Na₃Ca₂OsO₆ (C2/m), 189Os Mössbauer parameters | r2SCAN | Os Mössbauer isomer shift with respect to the ¹⁸⁹Ir source 0.07 mm/s
KOsONCl₅ (P2₁/m), 189Os Mössbauer parameters | r2SCAN+rVV10 | Os Mössbauer isomer shift with respect to the ¹⁸⁹Ir source 0.14 mm/s